Computed values

Q: What does transition-state theory with Eckart tunneling on r2SCAN-D4//ωB97X-D3(BJ) give for the gas-phase reaction MoO2Br2 + Si(OH)(CH3)(OSiH3)2 → MoO2(OSi(CH3)(OSiH3)2)Br + HBr (second reactant: a molecular model of a silanol beside a methyl; surface modeled: a low-k organosilicate) (remark: not checked against measurements)?
A: The log₁₀ of the rate coefficient in cm³ molecule⁻¹ s⁻¹ at 100 °C in the high-pressure limit is -20.1, the log₁₀ of the rate coefficient in cm³ molecule⁻¹ s⁻¹ at 200 °C in the high-pressure limit is -19.5, the log₁₀ of the rate coefficient in cm³ molecule⁻¹ s⁻¹ at 300 °C in the high-pressure limit is -19.1 and the log₁₀ of the rate coefficient in cm³ molecule⁻¹ s⁻¹ at 400 °C in the high-pressure limit is -18.8.

Task: estimate the transition-state theory with Eckart tunneling on PBE0-D3(BJ)//ωB97X-D3(BJ) result for the gas-phase reaction HCl + Si(OCH3)(OSiH3)3 → CH3OH + SiCl(OSiH3)3 (second reactant: a molecular model of a methoxy group; surface modeled: silica) (remark: not checked against measurements).
Answer: log₁₀ of the rate coefficient in cm³ molecule⁻¹ s⁻¹ at 100 °C in the high-pressure limit -24.8, log₁₀ of the rate coefficient in cm³ molecule⁻¹ s⁻¹ at 200 °C in the high-pressure limit -22.7, log₁₀ of the rate coefficient in cm³ molecule⁻¹ s⁻¹ at 300 °C in the high-pressure limit -21.2 and log₁₀ of the rate coefficient in cm³ molecule⁻¹ s⁻¹ at 400 °C in the high-pressure limit -20.2

Q: What does transition-state theory with Eckart tunneling on ωB97M-V//ωB97X-D3(BJ) give for the gas-phase reaction TiF4 + HI → TiF3I + HF (remark: this method missed its lab check on rates)?
A: The log₁₀ of the rate coefficient in cm³ molecule⁻¹ s⁻¹ at 100 °C in the high-pressure limit is -22.6, the log₁₀ of the rate coefficient in cm³ molecule⁻¹ s⁻¹ at 200 °C in the high-pressure limit is -20.5, the log₁₀ of the rate coefficient in cm³ molecule⁻¹ s⁻¹ at 300 °C in the high-pressure limit is -19.1 and the log₁₀ of the rate coefficient in cm³ molecule⁻¹ s⁻¹ at 400 °C in the high-pressure limit is -18.1.

Task: estimate the transition-state theory with Eckart tunneling on ωB97M-V//ωB97X-D3(BJ) result for the gas-phase ligand exchange Pt(CH3)3Cp + AlH3 → PtH(CH3)2Cp + AlH2(CH3) (remark: not checked against measurements).
Answer: log₁₀ of the rate coefficient in cm³ molecule⁻¹ s⁻¹ at 100 °C in the high-pressure limit -20.9, log₁₀ of the rate coefficient in cm³ molecule⁻¹ s⁻¹ at 200 °C in the high-pressure limit -19.6, log₁₀ of the rate coefficient in cm³ molecule⁻¹ s⁻¹ at 300 °C in the high-pressure limit -18.7 and log₁₀ of the rate coefficient in cm³ molecule⁻¹ s⁻¹ at 400 °C in the high-pressure limit -18.0

Task: estimate the transition-state theory with Eckart tunneling on CCSD(T)//ωB97X-D3(BJ) result for the metathesis reaction TiI4 + SiH2Cl2 → TiClI3 + SiH2ClI in the gas phase (remark: not checked against measurements; its basis overbinds saddles with such heavy atoms, so the barrier is probably too low).
Answer: log₁₀ of the rate coefficient in cm³ molecule⁻¹ s⁻¹ at 100 °C in the high-pressure limit -29.9, log₁₀ of the rate coefficient in cm³ molecule⁻¹ s⁻¹ at 200 °C in the high-pressure limit -26.7, log₁₀ of the rate coefficient in cm³ molecule⁻¹ s⁻¹ at 300 °C in the high-pressure limit -24.5 and log₁₀ of the rate coefficient in cm³ molecule⁻¹ s⁻¹ at 400 °C in the high-pressure limit -22.9

Task: estimate the transition-state theory with Eckart tunneling on CCSD(T)//ωB97X-D3(BJ) result for the addition channel of the gas-phase WO2Cl2 + H2 reaction leading to W(OH)2Cl2 (remark: not checked against measurements; needs a change of spin, so may be far slower; may be far slower at low pressure; a path in another spin may be far faster; strong spin-orbit coupling is left out; its basis overbinds saddles with such heavy atoms, so the barrier is probably too low).
Answer: singlet-channel log₁₀[k∞(100 °C)/(cm³ molecule⁻¹ s⁻¹)] -45.5, singlet-channel log₁₀[k∞(200 °C)/(cm³ molecule⁻¹ s⁻¹)] -39.2, singlet-channel log₁₀[k∞(300 °C)/(cm³ molecule⁻¹ s⁻¹)] -34.8 and singlet-channel log₁₀[k∞(400 °C)/(cm³ molecule⁻¹ s⁻¹)] -31.6

Task: estimate the transition-state theory with Eckart tunneling on PW6B95-D3(BJ)//ωB97X-D3(BJ) result for the silyl-transfer reaction HfCl4 + SiHCl3 → Hf(SiCl3)Cl3 + HCl in the gas phase (remark: not checked against measurements).
Answer: log₁₀ of the rate coefficient in cm³ molecule⁻¹ s⁻¹ at 100 °C in the high-pressure limit -40.5, log₁₀ of the rate coefficient in cm³ molecule⁻¹ s⁻¹ at 200 °C in the high-pressure limit -35.0, log₁₀ of the rate coefficient in cm³ molecule⁻¹ s⁻¹ at 300 °C in the high-pressure limit -31.3 and log₁₀ of the rate coefficient in cm³ molecule⁻¹ s⁻¹ at 400 °C in the high-pressure limit -28.8

Q: What does transition-state theory with Eckart tunneling on ωB97M-V//ωB97X-D3(BJ) give for the gas-phase reaction Si(CH3)3(OCH3) + cyclo[NHSiH2NHSiH2] → Si(CH3)3(NHSiH2NHSiH2OCH3) (second reactant: a molecular model of a silazane ring of two Si; surface modeled: silicon nitride) (remark: not checked against measurements; a structure keeps a stray imaginary mode)?
A: The log₁₀ of the rate coefficient in cm³ molecule⁻¹ s⁻¹ at 100 °C in the high-pressure limit is -24.1, the log₁₀ of the rate coefficient in cm³ molecule⁻¹ s⁻¹ at 200 °C in the high-pressure limit is -22.6, the log₁₀ of the rate coefficient in cm³ molecule⁻¹ s⁻¹ at 300 °C in the high-pressure limit is -21.6 and the log₁₀ of the rate coefficient in cm³ molecule⁻¹ s⁻¹ at 400 °C in the high-pressure limit is -20.9.

Task: estimate the transition-state theory with Eckart tunneling on r2SCAN-D4//ωB97X-D3(BJ) result for the gas-phase reaction Ru(C2H5)Cp(CO)2 + Si(OH)4 → Ru(OSi(OH)3)(C2H5)(CO)2 + CpH (second reactant: a molecular model of a silanol, in a model with no Si-H; surface modeled: silica) (remark: not checked against measurements; another of the model's groups binds in the highest saddle, which may lie too low; part of the path wasn't followed, so the barrier may be higher).
Answer: log₁₀ of the rate coefficient in cm³ molecule⁻¹ s⁻¹ at 100 °C in the high-pressure limit -29.1, log₁₀ of the rate coefficient in cm³ molecule⁻¹ s⁻¹ at 200 °C in the high-pressure limit -26.5, log₁₀ of the rate coefficient in cm³ molecule⁻¹ s⁻¹ at 300 °C in the high-pressure limit -24.7 and log₁₀ of the rate coefficient in cm³ molecule⁻¹ s⁻¹ at 400 °C in the high-pressure limit -23.5

Q: What does transition-state theory with Eckart tunneling on r2SCAN-D4//ωB97X-D3(BJ) give for the metathesis reaction Rh(CH2CHCH2)(CO)2 + AlH3 → RhH(CO)2 + AlH2(CH2CHCH2) in the gas phase (remark: not checked against measurements; in ωB97M-V at 300 °C it's limited by the products' separation, so only an upper bound; overstated, as the saddle lies below the reactants)?
A: The log₁₀ of the rate coefficient in cm³ molecule⁻¹ s⁻¹ at 100 °C in the high-pressure limit is -19.9, the log₁₀ of the rate coefficient in cm³ molecule⁻¹ s⁻¹ at 200 °C in the high-pressure limit is -17.1, the log₁₀ of the rate coefficient in cm³ molecule⁻¹ s⁻¹ at 300 °C in the high-pressure limit is -15.2 and the log₁₀ of the rate coefficient in cm³ molecule⁻¹ s⁻¹ at 400 °C in the high-pressure limit is -13.9.

Q: What does transition-state theory with Eckart tunneling on r2SCAN-D4//ωB97X-D3(BJ) give for the gas-phase abstraction WF5 + H → WF4 + HF (remark: not checked against measurements; spin-contaminated; strong spin-orbit coupling is left out)?
A: The log₁₀ of the rate coefficient in cm³ molecule⁻¹ s⁻¹ at 100 °C in the high-pressure limit is -15.6, the log₁₀ of the rate coefficient in cm³ molecule⁻¹ s⁻¹ at 200 °C in the high-pressure limit is -14.9, the log₁₀ of the rate coefficient in cm³ molecule⁻¹ s⁻¹ at 300 °C in the high-pressure limit is -14.4 and the log₁₀ of the rate coefficient in cm³ molecule⁻¹ s⁻¹ at 400 °C in the high-pressure limit is -14.0.

Q: What does transition-state theory with Eckart tunneling on r2SCAN-D4//ωB97X-D3(BJ) give for the addition channel of the gas-phase WO2Cl2 + HI reaction leading to WO(OH)Cl2I (remark: not checked against measurements; part of the path wasn't followed, so the barrier may be higher; may be far slower at low pressure)?
A: The log₁₀ of the rate coefficient in cm³ molecule⁻¹ s⁻¹ at 100 °C in the high-pressure limit is -17.9, the log₁₀ of the rate coefficient in cm³ molecule⁻¹ s⁻¹ at 200 °C in the high-pressure limit is -17.1, the log₁₀ of the rate coefficient in cm³ molecule⁻¹ s⁻¹ at 300 °C in the high-pressure limit is -16.4 and the log₁₀ of the rate coefficient in cm³ molecule⁻¹ s⁻¹ at 400 °C in the high-pressure limit is -16.0.

Q: What does transition-state theory with Eckart tunneling on ωB97M-V//ωB97X-D3(BJ) give for the gas-phase abstraction pathway from ReCl5 + H to ReCl4 + HCl (remark: not checked against measurements; strong spin-orbit coupling is left out)?
A: The log₁₀ of the rate coefficient in cm³ molecule⁻¹ s⁻¹ at 100 °C in the high-pressure limit is -12.1, the log₁₀ of the rate coefficient in cm³ molecule⁻¹ s⁻¹ at 200 °C in the high-pressure limit is -11.9, the log₁₀ of the rate coefficient in cm³ molecule⁻¹ s⁻¹ at 300 °C in the high-pressure limit is -11.7 and the log₁₀ of the rate coefficient in cm³ molecule⁻¹ s⁻¹ at 400 °C in the high-pressure limit is -11.5.

Task: estimate the transition-state theory with Eckart tunneling on r2SCAN-D4//ωB97X-D3(BJ) result for the gas-phase protolysis MoO2Br2 + HI → MoO2BrI + HBr (remark: the same calculation in ωB97M-V missed its lab check on rates).
Answer: log₁₀ of the rate coefficient in cm³ molecule⁻¹ s⁻¹ at 100 °C in the high-pressure limit -20.1, log₁₀ of the rate coefficient in cm³ molecule⁻¹ s⁻¹ at 200 °C in the high-pressure limit -18.7, log₁₀ of the rate coefficient in cm³ molecule⁻¹ s⁻¹ at 300 °C in the high-pressure limit -17.7 and log₁₀ of the rate coefficient in cm³ molecule⁻¹ s⁻¹ at 400 °C in the high-pressure limit -17.0

Task: estimate the transition-state theory with Eckart tunneling on ωB97M-V//ωB97X-D3(BJ) result for the gas-phase reaction WF6 + Si(NH2)4 → W(NH2)F5 + SiF(NH2)3 (second reactant: a molecular model of an amino group; surface modeled: silicon nitride) (remark: not checked against measurements; part of the path wasn't followed, so the barrier may be higher).
Answer: log₁₀ of the rate coefficient in cm³ molecule⁻¹ s⁻¹ at 100 °C in the high-pressure limit -20.0, log₁₀ of the rate coefficient in cm³ molecule⁻¹ s⁻¹ at 200 °C in the high-pressure limit -19.0, log₁₀ of the rate coefficient in cm³ molecule⁻¹ s⁻¹ at 300 °C in the high-pressure limit -18.4 and log₁₀ of the rate coefficient in cm³ molecule⁻¹ s⁻¹ at 400 °C in the high-pressure limit -17.9

Q: What does transition-state theory with Eckart tunneling on PW6B95-D3(BJ)//ωB97X-D3(BJ) give for the gas-phase abstraction Ga(C2H5)3 + H → Ga(CH3CH)(C2H5)2 + H2?
A: The log₁₀ of the rate coefficient in cm³ molecule⁻¹ s⁻¹ at 100 °C in the high-pressure limit is -11.8, the log₁₀ of the rate coefficient in cm³ molecule⁻¹ s⁻¹ at 200 °C in the high-pressure limit is -11.5, the log₁₀ of the rate coefficient in cm³ molecule⁻¹ s⁻¹ at 300 °C in the high-pressure limit is -11.2 and the log₁₀ of the rate coefficient in cm³ molecule⁻¹ s⁻¹ at 400 °C in the high-pressure limit is -11.0.

Q: What does transition-state theory with Eckart tunneling on PW6B95-D3(BJ)//ωB97X-D3(BJ) give for the gas-phase oxidative addition MoHCp(CO)2 + NH3 → MoH2(NH2)Cp(CO)2 (remark: the same calculation in ωB97M-V missed its lab check on rates; may be far slower at low pressure; the pair may be trapped as a complex)?
A: The log₁₀ of the rate coefficient in cm³ molecule⁻¹ s⁻¹ at 100 °C in the high-pressure limit is -18.1, the log₁₀ of the rate coefficient in cm³ molecule⁻¹ s⁻¹ at 200 °C in the high-pressure limit is -17.2, the log₁₀ of the rate coefficient in cm³ molecule⁻¹ s⁻¹ at 300 °C in the high-pressure limit is -16.5 and the log₁₀ of the rate coefficient in cm³ molecule⁻¹ s⁻¹ at 400 °C in the high-pressure limit is -16.0.

Q: What does transition-state theory with Eckart tunneling on PBE0-D3(BJ)//ωB97X-D3(BJ) give for the gas-phase oxidative addition of CH3CH2I to Rh(CH2CHCH2)(CO) to form Rh(CH2CHCH2)(C2H5)I(CO) (remark: the same calculation in ωB97M-V missed its lab check on rates; overstated, as the saddle lies below the reactants; may be far slower at low pressure; backside and radical paths weren't searched)?
A: The log₁₀ of the rate coefficient in cm³ molecule⁻¹ s⁻¹ at 100 °C in the high-pressure limit is -10.7, the log₁₀ of the rate coefficient in cm³ molecule⁻¹ s⁻¹ at 200 °C in the high-pressure limit is -11.7, the log₁₀ of the rate coefficient in cm³ molecule⁻¹ s⁻¹ at 300 °C in the high-pressure limit is -12.4 and the log₁₀ of the rate coefficient in cm³ molecule⁻¹ s⁻¹ at 400 °C in the high-pressure limit is -12.8.

Task: estimate the transition-state theory with Eckart tunneling on PBE0-D3(BJ)//ωB97X-D3(BJ) result for the gas-phase reaction Hf(CH3O)(MeCp)2(CH3) + Si(NH2)4 → Hf(NHSi(NH2)3)(CH3O)(MeCp)2 + CH4 (second reactant: a molecular model of an amino group; surface modeled: silicon nitride) (remark: not checked against measurements).
Answer: log₁₀ of the rate coefficient in cm³ molecule⁻¹ s⁻¹ at 100 °C in the high-pressure limit -26.1, log₁₀ of the rate coefficient in cm³ molecule⁻¹ s⁻¹ at 200 °C in the high-pressure limit -24.1, log₁₀ of the rate coefficient in cm³ molecule⁻¹ s⁻¹ at 300 °C in the high-pressure limit -22.8 and log₁₀ of the rate coefficient in cm³ molecule⁻¹ s⁻¹ at 400 °C in the high-pressure limit -21.8

Task: estimate the transition-state theory with Eckart tunneling on ωB97M-V//ωB97X-D3(BJ) result for the gas-phase reaction MoOF4 + B(OH)(OSiH3)2 → MoO(OB(OSiH3)2)F3 + HF (second reactant: a molecular model of boron's hydroxyl; surface modeled: silica) (remark: not checked against measurements).
Answer: log₁₀ of the rate coefficient in cm³ molecule⁻¹ s⁻¹ at 100 °C in the high-pressure limit -18.8, log₁₀ of the rate coefficient in cm³ molecule⁻¹ s⁻¹ at 200 °C in the high-pressure limit -18.0, log₁₀ of the rate coefficient in cm³ molecule⁻¹ s⁻¹ at 300 °C in the high-pressure limit -17.5 and log₁₀ of the rate coefficient in cm³ molecule⁻¹ s⁻¹ at 400 °C in the high-pressure limit -17.1

Task: estimate the transition-state theory with Eckart tunneling on r2SCAN-D4//ωB97X-D3(BJ) result for the protonolysis reaction TiI4 + CH3CH(CH3)OH → Ti(CH3CH(CH3)O)I3 + HI in the gas phase (remark: the same calculation in ωB97M-V missed its lab check on rates).
Answer: log₁₀ of the rate coefficient in cm³ molecule⁻¹ s⁻¹ at 100 °C in the high-pressure limit -15.6, log₁₀ of the rate coefficient in cm³ molecule⁻¹ s⁻¹ at 200 °C in the high-pressure limit -15.5, log₁₀ of the rate coefficient in cm³ molecule⁻¹ s⁻¹ at 300 °C in the high-pressure limit -15.3 and log₁₀ of the rate coefficient in cm³ molecule⁻¹ s⁻¹ at 400 °C in the high-pressure limit -15.2

Task: estimate the transition-state theory with Eckart tunneling on CCSD(T)//ωB97X-D3(BJ) result for the gas-phase reaction WCl6 + N2H4 → W(NH2NH)Cl5 + HCl (remark: the same calculation in ωB97M-V missed its lab check on rates; its basis overbinds saddles with such heavy atoms, so the barrier is probably too low).
Answer: log₁₀ of the rate coefficient in cm³ molecule⁻¹ s⁻¹ at 100 °C in the high-pressure limit -20.4, log₁₀ of the rate coefficient in cm³ molecule⁻¹ s⁻¹ at 200 °C in the high-pressure limit -19.0, log₁₀ of the rate coefficient in cm³ molecule⁻¹ s⁻¹ at 300 °C in the high-pressure limit -18.0 and log₁₀ of the rate coefficient in cm³ molecule⁻¹ s⁻¹ at 400 °C in the high-pressure limit -17.3

Q: What does transition-state theory with Eckart tunneling on PW6B95-D3(BJ)//ωB97X-D3(BJ) give for the gas-phase abstraction Ru(CH2CHCHCH2)(PhEt) + CH3 → Ru(cyclo[C(CH2CH2)CHCHCHCHCH])(CH2CHCHCH2) + CH4 (PhEt: ethylbenzene) (remark: not checked against measurements)?
A: The log₁₀ of the rate coefficient in cm³ molecule⁻¹ s⁻¹ at 100 °C in the high-pressure limit is -19.1, the log₁₀ of the rate coefficient in cm³ molecule⁻¹ s⁻¹ at 200 °C in the high-pressure limit is -18.2, the log₁₀ of the rate coefficient in cm³ molecule⁻¹ s⁻¹ at 300 °C in the high-pressure limit is -17.4 and the log₁₀ of the rate coefficient in cm³ molecule⁻¹ s⁻¹ at 400 °C in the high-pressure limit is -16.8.

Q: What does transition-state theory with Eckart tunneling on PBE0-D3(BJ)//ωB97X-D3(BJ) give for the gas-phase protolysis Cu(iPr-amd) + N2H4 → Cu(NH2NH) + HiPr-amd (HiPr-amd: N,N'-diisopropylacetamidine, iPr-amd: N,N'-diisopropylacetamidinate) (remark: the same calculation in ωB97M-V missed its lab check on rates; in ωB97M-V at 300 °C it's limited by the products' separation, so only an upper bound; overstated, as the saddle lies below the reactants; the pair may be trapped as a complex)?
A: The log₁₀ of the rate coefficient in cm³ molecule⁻¹ s⁻¹ at 100 °C in the high-pressure limit is -18.0, the log₁₀ of the rate coefficient in cm³ molecule⁻¹ s⁻¹ at 200 °C in the high-pressure limit is -15.9, the log₁₀ of the rate coefficient in cm³ molecule⁻¹ s⁻¹ at 300 °C in the high-pressure limit is -14.5 and the log₁₀ of the rate coefficient in cm³ molecule⁻¹ s⁻¹ at 400 °C in the high-pressure limit is -13.5.

Q: What does transition-state theory with Eckart tunneling on PW6B95-D3(BJ)//ωB97X-D3(BJ) give for the gas-phase ligand exchange Ir(acac)(CO)2 + Al(CH3)3 → Ir(CH3)(CO)2 + Al(acac)(CH3)2 (acac: acetylacetonate) (remark: not checked against measurements; overstated, as the saddle lies below the reactants)?
A: The log₁₀ of the rate coefficient in cm³ molecule⁻¹ s⁻¹ at 100 °C in the high-pressure limit is -15.0, the log₁₀ of the rate coefficient in cm³ molecule⁻¹ s⁻¹ at 200 °C in the high-pressure limit is -15.1, the log₁₀ of the rate coefficient in cm³ molecule⁻¹ s⁻¹ at 300 °C in the high-pressure limit is -15.0 and the log₁₀ of the rate coefficient in cm³ molecule⁻¹ s⁻¹ at 400 °C in the high-pressure limit is -15.0.

Task: estimate the transition-state theory with Eckart tunneling on PW6B95-D3(BJ)//ωB97X-D3(BJ) result for the silyl-transfer reaction MoF5 + SiH4 → Mo(SiH3)F4 + HF in the gas phase (remark: not checked against measurements).
Answer: log₁₀ of the rate coefficient in cm³ molecule⁻¹ s⁻¹ at 100 °C in the high-pressure limit -32.0, log₁₀ of the rate coefficient in cm³ molecule⁻¹ s⁻¹ at 200 °C in the high-pressure limit -28.0, log₁₀ of the rate coefficient in cm³ molecule⁻¹ s⁻¹ at 300 °C in the high-pressure limit -25.4 and log₁₀ of the rate coefficient in cm³ molecule⁻¹ s⁻¹ at 400 °C in the high-pressure limit -23.5

Q: What does transition-state theory with Eckart tunneling on PBE0-D3(BJ)//ωB97X-D3(BJ) give for the metathesis reaction BBr3 + SiH2Cl2 → BBr2Cl + SiH2BrCl in the gas phase (remark: not checked against measurements)?
A: The log₁₀ of the rate coefficient in cm³ molecule⁻¹ s⁻¹ at 100 °C in the high-pressure limit is -28.6, the log₁₀ of the rate coefficient in cm³ molecule⁻¹ s⁻¹ at 200 °C in the high-pressure limit is -25.7, the log₁₀ of the rate coefficient in cm³ molecule⁻¹ s⁻¹ at 300 °C in the high-pressure limit is -23.7 and the log₁₀ of the rate coefficient in cm³ molecule⁻¹ s⁻¹ at 400 °C in the high-pressure limit is -22.4.

Q: What does transition-state theory with Eckart tunneling on CCSD(T)//ωB97X-D3(BJ) give for the gas-phase abstraction pathway from SnCl2 + H to SnCl + HCl (remark: this method's rates of abstraction were about tenfold off measurements; overstated, as the saddle lies below the reactants; its basis overbinds saddles with such heavy atoms, so the barrier is probably too low)?
A: The log₁₀ of the rate coefficient in cm³ molecule⁻¹ s⁻¹ at 100 °C in the high-pressure limit is -10.0, the log₁₀ of the rate coefficient in cm³ molecule⁻¹ s⁻¹ at 200 °C in the high-pressure limit is -10.1, the log₁₀ of the rate coefficient in cm³ molecule⁻¹ s⁻¹ at 300 °C in the high-pressure limit is -10.1 and the log₁₀ of the rate coefficient in cm³ molecule⁻¹ s⁻¹ at 400 °C in the high-pressure limit is -10.2.

Q: What does transition-state theory with Eckart tunneling on r2SCAN-D4//ωB97X-D3(BJ) give for the addition channel of the gas-phase RuO4 + HCHO reaction leading to RuO2(HCOO)(OH) (remark: not checked against measurements; spin-contaminated; part of the path wasn't followed, so the barrier may be higher; may be far slower at low pressure)?
A: The log₁₀ of the rate coefficient in cm³ molecule⁻¹ s⁻¹ at 100 °C in the high-pressure limit is -14.4, the log₁₀ of the rate coefficient in cm³ molecule⁻¹ s⁻¹ at 200 °C in the high-pressure limit is -14.0, the log₁₀ of the rate coefficient in cm³ molecule⁻¹ s⁻¹ at 300 °C in the high-pressure limit is -13.7 and the log₁₀ of the rate coefficient in cm³ molecule⁻¹ s⁻¹ at 400 °C in the high-pressure limit is -13.5.

Task: estimate the transition-state theory with Eckart tunneling on r2SCAN-D4//ωB97X-D3(BJ) result for the silyl-transfer reaction Co(CH2CHCH2)(CO)3 + Si2H6 → Co(SiH3)(CO)3 + SiH3CH2CHCH2 in the gas phase (remark: not checked against measurements; part of the path wasn't followed, so the barrier may be higher).
Answer: log₁₀ of the rate coefficient in cm³ molecule⁻¹ s⁻¹ at 100 °C in the high-pressure limit -27.5, log₁₀ of the rate coefficient in cm³ molecule⁻¹ s⁻¹ at 200 °C in the high-pressure limit -24.8, log₁₀ of the rate coefficient in cm³ molecule⁻¹ s⁻¹ at 300 °C in the high-pressure limit -23.0 and log₁₀ of the rate coefficient in cm³ molecule⁻¹ s⁻¹ at 400 °C in the high-pressure limit -21.8

Q: What does transition-state theory with Eckart tunneling on PBE0-D3(BJ)//ωB97X-D3(BJ) give for the gas-phase reaction HN(CH3)2 + cyclo[OSiH2OSiH2OSiH2] → CH3N(CH3)SiH2OSiH2OSiH2OH (second reactant: a molecular model of a siloxane ring of three Si; surface modeled: silica) (remark: not checked against measurements)?
A: The log₁₀ of the rate coefficient in cm³ molecule⁻¹ s⁻¹ at 100 °C in the high-pressure limit is -25.4, the log₁₀ of the rate coefficient in cm³ molecule⁻¹ s⁻¹ at 200 °C in the high-pressure limit is -23.0, the log₁₀ of the rate coefficient in cm³ molecule⁻¹ s⁻¹ at 300 °C in the high-pressure limit is -21.5 and the log₁₀ of the rate coefficient in cm³ molecule⁻¹ s⁻¹ at 400 °C in the high-pressure limit is -20.4.

Task: estimate the transition-state theory with Eckart tunneling on PW6B95-D3(BJ)//ωB97X-D3(BJ) result for the gas-phase abstraction Rh(acac)(cod) + OH → Rh(cyclo[CH2CH2CHCHCH2CHCHCH])(acac) + H2O (acac: acetylacetonate, cod: 1,5-cyclooctadiene) (remark: not checked against measurements; overstated, as the saddle lies below the reactants).
Answer: log₁₀ of the rate coefficient in cm³ molecule⁻¹ s⁻¹ at 100 °C in the high-pressure limit -10.1, log₁₀ of the rate coefficient in cm³ molecule⁻¹ s⁻¹ at 200 °C in the high-pressure limit -10.7, log₁₀ of the rate coefficient in cm³ molecule⁻¹ s⁻¹ at 300 °C in the high-pressure limit -11.1 and log₁₀ of the rate coefficient in cm³ molecule⁻¹ s⁻¹ at 400 °C in the high-pressure limit -11.3